Computed values

| Formula | Case | Theory | Closest approach of the molecule's Hf to any inhibitor H atom [Å] | Height of the precursor Hf atom above the topmost heavy atom of the undisturbed layer [Å] | net Bader charge of the adsorbed molecule [e] |
|---|---|---|---|---|---|
| clean (110) surface of tungsten | dichlorobis(cyclopentadienyl)hafnium adsorbed on a full inhibitor layer of acetic acid (bound by AcOH → C2H3O2* + ½ H2; 7.4 per nm²), supercell area of 1.48 nm² | r2SCAN+rVV10 | 3.35 | 4.2 | -0.03 |